Calculated properties

When the ligand transfer F* + Ti(NMe2)4 → NMe2* + TiF(NMe2)3, which hands NMe2 to a top Li atom (originally bonded to 5 F) on LiF (100) (1.18 nm² cell) is calculated with r2SCAN+rVV10, the r(N–Li) for the newly formed bond, product is 2.27 Å.